We ran r2SCAN+rVV10 on Ag5 Ga1 in C2/m, no. 12 and found that its computed E_gap is 0.0 eV.

We ran DFT-HSE06 on barium copper tin sulfide (BaCu2SnS4) in Ama2, no. 40 and found that its computed E_gap is 2.0 eV. Experimentally, BaCu2SnS4 (phase not stated) has a band gap of 2.0 eV (approximate experimental value).

When Ba11 Lu1 O16 Sr4 in I4/mmm, no. 139 is calculated with r2SCAN0, the computed E_gap is 0.0 eV.

When Al4 Ba1 Ni1 in Pmma, no. 51 is calculated with DFT-r2SCAN, the computed E_gap is 0.0 eV.